Computed values

Within HSE06, C on Si's site next to Si on C's site in 4H-SiC (space group P63mc) (4H polytype, charge +1, spin 1/2, on the hexagonal site of C and the quasi-cubic site of Si, about Cs symmetry, nucleus: Si with 1 C at 1.84 Å and 3 Si at 2.21 to 2.27 Å, part of the defect and with the most spin) (remark: the isotropic part lacks core polarization) is found to have a ²⁹Si HFC Axx (principal value of smallest magnitude) of 29.2 MHz, a ²⁹Si principal hyperfine coupling constant (intermediate in magnitude) of 32.4 MHz and a silicon-29 hyperfine interaction along the principal axis of strongest coupling of -104 MHz.